Within DFT (r2SCAN), interstitial H in rutile GeO2 in P42/mnm (charge +1, atom: Ge with 6 O at 1.83 to 2.01 Å, 2.4 Å from the defect) is found to have a ground-state partial charge on germanium from Bader analysis of 2.58 e and a Ge Bader charge variation ΔQ with respect to the perfect lattice of 0.00 e. Within DFT (r2SCAN), O on Ge's site in diamond-cubic Ge in Fd-3m (at the measured lattice, charge 0) is found to have an average Bader charge of 2 Ge atoms 1.9 Å from the defect center of 0.57 e, an average Bader charge of 2 Ge atoms 2.9 Å from the defect center of 0.10 e, an average Bader charge of 4 Ge atoms 3.4 Å from the defect center of -0.02 e, an average Bader charge of 6 Ge atoms 3.9 Å from the defect center of 0.01 e, a net Bader charge of one germanium atom located 4.4 Å from the centre of the defect of 0.00 e and an average Bader charge of 2 Ge atoms 4.7 Å from the defect center of -0.02 e. Within DFT (r2SCAN), Ge on W's site at the top of the slip by 1/2[1-11] on (110) in W in Im-3m is found to have a Bader charge of Ge at the site nearest the fault plane of -0.48 e, a nearest-neighbor distance of Ge on the site nearest the fault plane of 2.718 Å, a net atomic charge of Ge from Bader analysis, far from the fault of -0.43 e, a Ge nearest-neighbour distance far from the fault plane of 2.765 Å and a V_rel (far from the fault) of -1.5 Å3. Ge_i in CDO (SiCOH), CH3/Si = 2/3 (in the +1 charge state, mean over the most stable site of each cell) was studied in DFT (r2SCAN) (remark: the glass is a bond-switching model), where its Bader charge of Ge equals 0.78 e and its total spin moment M_tot equals 1 μ_B.